HSE06 run on Ga3Hg3SbAs2Te3 (Cm) (remark: doubtful: it includes the strain energy of another functional's geometry) finished: mixing enthalpy with respect to R3m HgGaSbTe and R3m HgGaAsTe = -0.983 meV/atom